We ran r2SCAN+rVV10 on the band of the bend of OH bonded to Al (mixed with the motion of the slab's own bonds; the lower in wavenumber of 2 such; one mode per cell) at the reacting site before the step Al-O-H* + HfCl4 → Al-O-HfCl3* + HCl (earlier: AlMe3 monomer binds at O-H and loses Me as CH4, then H2O replaces the grafted group's Me with OH, releasing CH4 (twice)) on hydroxylated α-cristobalite SiO2(101) (single silanols, 4.9 OH/nm²) (supercell cross-section 1.6 nm²) (remark: such values missed their lab check in r2SCAN+rVV10; less sure, as it couples to atoms that were held) and found that its harmonic wavenumber is 701 cm-1.